Computed values

crystal  symmetry  system  functional  result  measured
NbCrN  P4/nmm  Bi substituting for Nb, 12.5% Bi  r2SCAN  cell length a 3.053 Å; lattice parameter c 7.412 Å; mean distance between the dopant and its 5 nearest neighbours 2.432 Å; volume change per atom 3.901 %  -
trigonal CaZrO3  No. 156  Sc(Zr), at a (0001) biaxial strain of +2% (ordered structure's axes), site fraction 1/6  LDA  cell length a 3.596 Å; lattice parameter c 5.476 Å; mean distance between the dopant and its 4 nearest neighbours 2.028 Å; volume change per atom 0.172 %  -
ScYAlN3  P3m1  Pb substituting for Y, 1 in 4  LDA  cell length a 3.146 Å; lattice parameter c 7.750 Å; mean distance between the dopant and its 6 nearest neighbours 2.404 Å; volume change per atom 0.578 %  -
monoclinic ordered W0.5Mo0.5Si2  No. 12  -  PBEsol  cell length a 8.449 Å; b-axis lattice constant 3.199 Å; lattice parameter c 12.38 Å; theoretical density 8.139 g/cc; average nearest-neighbor distance 2.590 Å; conventional-cell β 106.9 deg  -
2H-WTe2  P63/mmc  V substituting for W, 1 in 8  rev-vdW-DF2  cell length a 3.544 Å; lattice parameter c 13.99 Å; mean distance between the dopant and its 6 nearest neighbours 2.691 Å; volume change per atom -0.450 %  -
monoclinic In3AlGa2S3Se3  No. 8  -  PBE+D3(BJ)  cell length a 6.588 Å; b-axis lattice constant 11.41 Å; lattice parameter c 16.09 Å; theoretical density 4.634 g/cc; average nearest-neighbor distance 2.490 Å; conventional-cell β 90.01 deg  -
trigonal In5AlN6  No. 156  -  r2SCAN  cell length a 3.473 Å; lattice parameter c 16.95 Å  -
orthorhombic ordered TiGe0.5Si1.5  No. 21  -  PBEsol  cell length a 8.273 Å; b-axis lattice constant 8.558 Å; lattice parameter c 4.819 Å  -
orthorhombic HfZrTi2O8  No. 44  -  PBEsol  cell length a 6.663 Å; b-axis lattice constant 6.679 Å; lattice parameter c 6.168 Å  -
trigonal ordered MoS1.25Se0.75  No. 156  -  PBE+D3(BJ)  cell length a 3.195 Å; lattice parameter c 24.66 Å  -
tetragonal TiSiO4  No. 109  vanadium replacing Ti, dopant: V, 16.7%  PBE  cell length a 6.224 Å; lattice parameter c 5.756 Å; mean distance between the dopant and its 6 nearest neighbours 1.935 Å; volume change per atom -0.648 %  -
monoclinic NiAl5  No. 10  -  r2SCAN  cell length a 4.733 Å; b-axis lattice constant 2.803 Å; lattice parameter c 6.554 Å  -
CdZn2S3  R3  Hg substituting for Zn (site 2 of 2), 1 in 8  PBE  cell length a 6.893 Å; lattice parameter c 19.70 Å; mean distance between the dopant and its 4 nearest neighbours 2.558 Å; volume change per atom 2.507 %  -
Ba2TiTaO6  P4/mmm  -  PBE  cell length a 4.073 Å; lattice parameter c 8.169 Å  -
monoclinic Pt2Pd2GeSi  No. 8  Sb(Si) (next to 4 Pd and 4 Pt), 1-in-6 replacement  PBEsol  cell length a 7.325 Å; b-axis lattice constant 3.953 Å; lattice parameter c 13.35 Å; mean distance between the dopant and its 8 nearest neighbours 2.637 Å; volume change per atom 2.151 %  -
HfZr2N3  P-3m1  -  PBEsol  cell length a 3.200 Å; lattice parameter c 7.871 Å; theoretical density 9.584 g/cc; average nearest-neighbor distance 2.254 Å; shortest interatomic distance 2.245 Å  -
SiSn  Pmma  Sb substituting for Si, 12.5% Sb  PBEsol  cell length a 4.331 Å; b-axis lattice constant 4.278 Å; lattice parameter c 6.006 Å; mean distance between the dopant and its 4 nearest neighbours 2.740 Å; volume change per atom 4.384 %  -
ordered InP0.5Sb0.5  -  (11-20) slab, film thickness ~9 Å, {110}-oriented with respect to the parent cubic axes  PBE  cell length a 7.711 Å; b-axis lattice constant 7.746 Å; average nearest-neighbor distance 2.637 Å; distance between the outermost atomic planes 7.733 Å  -
cubic spinel CdIn2O4  -  -  PBE  cell length a 9.332 Å  a = 9.167 Å (spinel)
trigonal ordered MoSe0.5Te1.5  No. 156  As(Te) (site 3 of 3), 1-in-12 replacement  rev-vdW-DF2  cell length a 3.454 Å; lattice parameter c 13.71 Å; mean distance between the dopant and its 3 nearest neighbours 2.578 Å; volume change per atom -1.813 %  -
rhombohedral Ti2Pt2GeSi  No. 160  Sc(Ti) (10-fold site), biaxial ε∥ = -0.8% in (0001) ({111} in cubic indices), 1/8 substitution  PBE  cell length a 4.168 Å; lattice parameter c 20.95 Å; mean distance between the dopant and its 10 nearest neighbours 2.850 Å; volume change per atom 1.039 %  -
trigonal ordered Ga0.75Al0.25Sb  No. 156  Se(Sb) (site 1 of 4), 1-in-16 replacement  r2SCAN  cell length a 4.341 Å; lattice parameter c 14.20 Å; mean distance between the dopant and its 4 nearest neighbours 2.630 Å; volume change per atom -0.308 %  -
tetragonal TaIrCo2  No. 123  -  PBE  cell length a 3.764 Å; lattice parameter c 3.712 Å  -
MgSnCTe  R3m  -  PBE  cell length a 3.882 Å; lattice parameter c 21.52 Å; theoretical density 5.013 g/cc; average nearest-neighbor distance 2.346 Å; shortest interatomic distance 2.181 Å  -